{"compound": "Ti₂RuAg₂ intermetallic", "space_group": "I4/mmm", "system": "(0 0 1)-oriented surface", "method": "DFT-r2SCAN", "γ_surf [J/m2]": 0.96}
{"compound": "(1 0 2̄)-oriented Cu₃Ir₈Li₄Sb₄Sc₃Sn₆Zr₇ surface", "space_group": "P2", "method": "DFT-r2SCAN", "remark": "may be polar", "γ_surf [J/m2]": 1.57}
{"compound": "(0001)-oriented Ge₂Li₁₂S₅ surface", "space_group": "R3̄m", "method": "DFT-r2SCAN", "γ_surf [J/m2]": 0.38}
{"compound": "lithium rhodium hydride (Li₄RhH₅)", "space_group": "I4/m", "system": "(1 0 1)-oriented surface", "method": "DFT-r2SCAN", "γ_surf [J/m2]": 0.45}
{"compound": "calcium cadmium sulfide (Ca₃CdS₄)", "space_group": "Pm3̄m", "system": "(3 1 0)-oriented surface", "method": "DFT-r2SCAN", "γ_surf [J/m2]": 0.64}
{"compound": "Ba₈Pt₃Bi₃ intermetallic", "space_group": "R3", "system": "(213̄1)-oriented surface", "method": "r2SCAN+rVV10", "γ_surf [J/m2]": 0.56}
{"compound": "SnGe3O8", "space_group": "Cmmm", "system": "(110) surface", "method": "DFT-r2SCAN", "γ_surf [J/m2]": 1.23}
{"compound": "La₆PdGa₂ intermetallic", "space_group": "P6̄2m", "system": "(112̄1)-oriented surface", "method": "DFT-r2SCAN", "γ_surf [J/m2]": 0.87}